Calculated properties

HSE06 hybrid DFT gives neutral Ca on the Pd site (10-fold site) in trigonal Ca2Pd6As3 [P31m, No. 157] (33-atom simulation cell, with respect to the elemental phases) (remark: doubtful: it includes the strain energy of another functional's geometry) a formation energy of 0.12 eV.
PET-OMat-S+D3(BJ) (machine-learned potential) gives the neutral Ga vacancy in monoclinic Sc5Ga2N7 [C2/m, No. 12] (42-atom simulation cell, with respect to the elemental phases) a formation energy of 5.00 eV.
r2SCAN meta-GGA gives a neutral Zn-on-Ag antisite in IrAg2Zn5 [C2/m] (32-atom cell, from the pure elements) a formation energy of 0.05 eV.
vdW-DF3-opt1 gives neutral Zn on the Sn site in tetragonal Mg3Zn2Sn [P4/mmm, No. 123] (54-atom simulation cell, with respect to the elemental phases) (remark: doubtful: it includes the strain energy of another functional's geometry) a formation energy of 0.48 eV.
HSE06 hybrid DFT predicts that a neutral Cu interstitial defect in monoclinic Ga6As5Sb [Pm, No. 6] (48-atom simulation cell, with respect to the elemental phases) (remark: doubtful: it includes the strain energy of another functional's geometry) has a formation energy of 2.24 eV.
r²SCAN+SOC predicts that neutral interstitial Zn in tetragonal CaPt2ZnSi [P4/nmm, No. 129] (30-atom simulation cell, with respect to the elemental phases) (remark: doubtful: it includes the strain energy of another functional's geometry) has a formation energy of 1.87 eV.
BLYP predicts that the neutral Sn vacancy (site 1 of 2) in trigonal ordered Rb0.5K0.5SnBi [P3m1, No. 156] (24-atom simulation cell, with respect to the elemental phases) (remark: doubtful) has a formation energy of 1.20 eV.
DFT (PBEsol) gives neutral B on the As site (next to 3 Al and 1 In) in rhombohedral InAl2BAs4 [R3m, No. 160] (32-atom simulation cell, with respect to the elemental phases) (remark: doubtful) a formation energy of 2.21 eV.
DFT (PBEsol) predicts that neutral Ca on the Ir site in tetragonal CaIrCoSi2 [I-4m2, No. 119] (25-atom simulation cell, with respect to the elemental phases) has a formation energy of 4.51 eV.
r²SCAN+D3(BJ) gives a neutral Si vacancy (next to 4 Mo, 1 Nb and 5 Si) in NbMo2Si6 [C222] (36-atom cell, from the pure elements) a formation energy of 2.15 eV.
r²SCAN+rVV10 predicts that the neutral Ba vacancy (10-fold site) in orthorhombic Ba2MnS3 [Pnma, No. 62] (48-atom simulation cell, with respect to the elemental phases) (remark: not the ground state; doubtful: it includes the strain energy of another functional's geometry) has a formation energy of 6.65 eV.
MACE-MPA-0 (machine-learned potential) predicts that neutral interstitial Bi in orthorhombic AgCuBiO4 [Imma, No. 74] (28-atom simulation cell, with respect to the elemental phases) has a formation energy of -2.17 eV.
r2SCAN meta-GGA gives a neutral Si vacancy (site 3 of 7) in Sn8Si7C [P1] (32-atom cell, from the pure elements) a formation energy of 0.29 eV.
r2SCAN meta-GGA predicts that a neutral H interstitial defect in monoclinic ordered CdS0.2Te0.8 [Cm, No. 8] (30-atom simulation cell, with respect to the elemental phases) (remark: doubtful) has a formation energy of 1.88 eV.
DFT (PBEsol) gives the neutral Zr vacancy (7-fold site) in hexagonal Zr5Pb3Te [P6_3/mcm, No. 193] (36-atom simulation cell, with respect to the elemental phases) a formation energy of 1.38 eV.
SevenNet-0 (machine-learned potential) gives a neutral Li interstitial defect in rhombohedral Sr2YAsO6 [R-3, No. 148] (30-atom simulation cell, with respect to the elemental phases) a formation energy of 1.16 eV.
HSE06 hybrid DFT gives the neutral Ba vacancy (3-fold site) in triclinic Ba9In4N [P-1, No. 2] (28-atom simulation cell, with respect to the elemental phases) (remark: doubtful: it includes the strain energy of another functional's geometry) a formation energy of 1.54 eV.
DFT-LDA predicts that the neutral Ga vacancy in cubic ZrNi4Ga [F-43m, No. 216] (24-atom simulation cell, with respect to the elemental phases) (remark: doubtful: it includes the strain energy of another functional's geometry) has a formation energy of 2.31 eV.
AM05 predicts that neutral Sc on the Zn site in cubic ScCuZnAl [F-43m, No. 216] (32-atom simulation cell, with respect to the elemental phases) (remark: doubtful: it includes the strain energy of another functional's geometry) has a formation energy of 1.37 eV.
DFT-LDA predicts that neutral Ca on the Rh site in cubic CaRh3O4 [Pm-3n, No. 223] (32-atom simulation cell, with respect to the elemental phases) (remark: doubtful: it includes the strain energy of another functional's geometry) has a formation energy of -3.43 eV.
DFT (PBEsol) gives neutral interstitial P in rhombohedral Ga7P2AsSb4 [R3m, No. 160] (42-atom simulation cell, with respect to the elemental phases) (remark: doubtful: it relaxed to a cell whose proportions differ from the given one's by over 8%) a formation energy of 1.69 eV.
MACE-MPA-0 (machine-learned potential) gives the neutral Pd vacancy (next to 4 Cu, 6 Pd and 4 Zn) in tetragonal Pd3CuZn2 [P4/mmm, No. 123] (24-atom simulation cell, with respect to the elemental phases) a formation energy of 1.40 eV.
HSE06 hybrid DFT predicts that the neutral Pt vacancy in tetragonal BaPt2As2 [I4/mmm, No. 139] (25-atom simulation cell, with respect to the elemental phases) (remark: doubtful: it includes the strain energy of another functional's geometry) has a formation energy of 1.15 eV.
HSE06 hybrid DFT gives the neutral Si vacancy in AlB2-type thorium disilicide (Si-rich environment, 24 atoms per supercell) (remark: doubtful: it includes the strain energy of another functional's geometry) a formation energy of 0.15 eV.